Nb$_5$Se$_4$ in I4/m, tetragonal | DFT-r2SCAN | average volume per atom 19 Å^3/atom